Calculated properties

## β-Si3N4 (0001) facet functionalized with NH2 at 6.0/nm² and NH at 6.0/nm², N atom (in Cl2H3HfN2; bonded to H, N and Hf) of the adsorbed product of the step N-HfCl3* + N2H4 → N-HfCl2(NHNH2)* + HCl (earlier: HfCl4 binds at N-H and loses Cl as HCl), coverage 0.67 × 10¹⁴ cm⁻²
PBEsol ΔSCF on r2SCAN+rVV10 geometries results
remark: its lab check passed, but had no case like this; the product may have lower forms
N 1s core ionization energy (relative to the vacuum level of the surface with no adsorbate, calibrated using one experimental peak): 402.33 eV
N 1s binding energy shift relative to the substrate peak: 1.78 eV